AuAl (P21/m); r²SCAN (remark: not checked against measurements); λ_ep 0.447; xx component of the transport electron-phonon coupling constant λ_tr (along a) 0.434; yy component of the transport electron-phonon coupling constant λ_tr (along b) 0.513; zz element of the transport electron-phonon coupling tensor λ_tr 0.484; logarithmically averaged phonon energy ħω_log 9.30 meV
L10 PdCd; GGA-PBEsol (remark: not checked against measurements); λ_ep 0.130; transport e-ph coupling strength in the a direction, λ_tr,a 0.140; c-axis transport electron–phonon coupling constant 0.134; logarithmically averaged phonon energy ħω_log 11.7 meV
MgIn₃ (Pm3̄m); r²SCAN + spin-orbit coupling (remark: not checked against measurements); λ_ep 0.581; electron–phonon transport coupling parameter 0.527; logarithmically averaged phonon energy ħω_log 7.60 meV
D022 HfGa₃ (I4/mmm); GGA-PBEsol (remark: not checked against measurements); λ_ep 0.274; transport e-ph coupling strength in the a direction, λ_tr,a 0.294; c-axis transport electron–phonon coupling constant 0.266; logarithmically averaged phonon energy ħω_log 14.6 meV
B32 LiZn; GGA-PBEsol (remark: not checked against measurements); λ_ep 0.417; electron–phonon transport coupling parameter 0.410; logarithmically averaged phonon energy ħω_log 17.0 meV
Ti3SiC2 (P63/mmc); r²SCAN (remark: not checked against measurements); λ_ep 0.383; transport e-ph coupling strength in the a direction, λ_tr,a 0.401; c-axis transport electron–phonon coupling constant 0.422; logarithmically averaged phonon energy ħω_log 28.5 meV
C15 HfMo₂; GGA-PBEsol (remark: not checked against measurements); λ_ep 0.279; electron–phonon transport coupling parameter 0.284; logarithmically averaged phonon energy ħω_log 18.3 meV
AlB2 (P6/mmm); RPBE (remark: not checked against measurements); λ_ep 0.451; transport e-ph coupling strength in the a direction, λ_tr,a 0.389; c-axis transport electron–phonon coupling constant 0.512; logarithmically averaged phonon energy ħω_log 45.4 meV
L12 TiIr₃ (Pm3̄m); r²SCAN (remark: not checked against measurements); λ_ep 0.436; electron–phonon transport coupling parameter 0.467; logarithmically averaged phonon energy ħω_log 17.0 meV
Ni2Si (Pnma); GGA-PBEsol (remark: not checked against measurements); λ_ep 0.283; transport e-ph coupling strength in the a direction, λ_tr,a 0.303; electron–phonon transport coupling parameter λ_tr for current along b 0.301; c-axis transport electron–phonon coupling constant 0.309; logarithmically averaged phonon energy ħω_log 18.4 meV
face-centered cubic Au; r²SCAN (remark: not checked against measurements); λ_ep 0.208; electron–phonon transport coupling parameter 0.205; logarithmically averaged phonon energy ħω_log 8.71 meV [lab value: electron–phonon coupling constant = 0.13 (femtosecond pump-probe reflectivity)]
SnP (I4mm); r²SCAN (remark: not checked against measurements); λ_ep 0.371; transport e-ph coupling strength in the a direction, λ_tr,a 0.437; c-axis transport electron–phonon coupling constant 0.367; logarithmically averaged phonon energy ħω_log 18.0 meV
ZrMo₂ Laves phase; r²SCAN + spin-orbit coupling (remark: not checked against measurements); λ_ep 0.290; electron–phonon transport coupling parameter 0.301; logarithmically averaged phonon energy ħω_log 18.9 meV
C49 TiSi₂ (Cmcm); r²SCAN (remark: not checked against measurements); λ_ep 0.210; transport e-ph coupling strength in the a direction, λ_tr,a 0.200; electron–phonon transport coupling parameter λ_tr for current along b 0.208; c-axis transport electron–phonon coupling constant 0.200; logarithmically averaged phonon energy ħω_log 31.9 meV
SrNi₂Ge (P6₃/mmc); GGA-PBEsol (remark: not checked against measurements); λ_ep 0.296; transport e-ph coupling strength in the a direction, λ_tr,a 0.292; c-axis transport electron–phonon coupling constant 0.275; logarithmically averaged phonon energy ħω_log 14.1 meV
D022 Al3Hf (I4/mmm), D022 structure; r²SCAN (remark: not checked against measurements); λ_ep 0.213; transport e-ph coupling strength in the a direction, λ_tr,a 0.226; c-axis transport electron–phonon coupling constant 0.209; logarithmically averaged phonon energy ħω_log 23.8 meV
hexagonal PtPb; r²SCAN + spin-orbit coupling (remark: not checked against measurements); λ_ep 0.805; transport e-ph coupling strength in the a direction, λ_tr,a 0.726; c-axis transport electron–phonon coupling constant 0.777; logarithmically averaged phonon energy ħω_log 7.06 meV
MoPt2 (Immm); GGA-PBEsol (remark: not checked against measurements; the lattice has imaginary phonons at 295 K in one or more functionals); λ_ep 0.457; transport e-ph coupling strength in the a direction, λ_tr,a 0.705; electron–phonon transport coupling parameter λ_tr for current along b 0.432; c-axis transport electron–phonon coupling constant 0.450; logarithmically averaged phonon energy ħω_log 16.6 meV